First-principles data

* amorphous InGaZnO4 (a-InGaZnO4), O atom (bonded to 1 Ga and 2 Zn at 1.81 to 2.00 Å), no defects, quench #7: r2SCAN with semicore states (remark: such values missed their lab check; a learned potential made the glass) quadrupole coupling C_Q of ¹⁷O 4.28 MHz